DFT results

compound, symmetry, case, theory, result
Ti₄AlSi₃, I4/mmm, "Si-site As (next to 4 Si and 8 Ti), 16.7% As", r²SCAN, unit-cell parameter a 5.532 Å; unit cell dimension c 7.752 Å; mean distance between the dopant and its 12 nearest neighbours 2.775 Å; volume change per atom 1.475 %
ordered Ge₀.₂Si₀.₈C, P3m1, "Ge-site In, 1 in 4", PBEsol, unit-cell parameter a 3.116 Å; unit cell dimension c 12.85 Å; mean distance between the dopant and its 4 nearest neighbours 2.113 Å; volume change per atom 1.621 %